First-principles data

DD-r²SCANH with spin-orbit coupling gives thallium cadmium chloride [Pnma] a DD-r²SCANH Eg(min. direct) − Eg(fundamental) of 0.40 eV. PBEsol predicts that monoclinic-phase HfO2 after insertion of 2 titanium and 2 hydrogen atoms and removal of 2 Hf (structure no. 020493) has an energy relative to the initial configuration of -0.56 eV. DFT-r2SCAN gives HfCuGe2 [P4/nmm] a ΔHf of -0.42 eV/atom. r²SCAN+rVV10 predicts that TlPO3 [C2221] has a ρ of 5.89 g cm⁻³ and a cohesion energy of 4.88 eV/atom. r²SCAN+U predicts that a neutral O vacancy in Sr2MnFeO6 [P3m1] has a M_tot(with vacancy) − M_tot(pristine) of 0.00 μ_B. HSE (33% exact exchange) defect calculations gives InP, doped with 10^15.4 cm⁻³ Mg, grown at 600 °C with anion share 0.7 an acceptor level EA of 0.0331 eV. DFT-r2SCAN gives Lu2CoGa8 [P4/mmm] a ρ of 8.61 g cm⁻³, a formation energy ΔEcp relative to the most competing phases of -2 meV/atom, a cohesion energy of 3.74 eV/atom and an electronic DOS g(EF) of 0.35 per eV per atom. DFT-r2SCAN predicts that the platinum digermanide(100) surface [Pnnm] has a specific surface energy of 1.18 J/m².